Calculated properties

Formula & Symmetry & Functional & Formation enthalpy [eV per atom] \\
\hline
tetragonal Pt2 Sc3 Zn1 & P4/mmm & DFT (PBEsol) & -1.0 \\
cubic Mo1 V1 & Pm$\bar{3}$m & HSE06 hybrid DFT & -0.1 \\
rhombohedral Al1 H3 Rb3 Sb3 Sc2 & R3 & DFT-LDA & -0.5 \\
trigonal Pt3 Si2 & P$\bar{3}$m1 & DFT (PBEsol) & -0.6 \\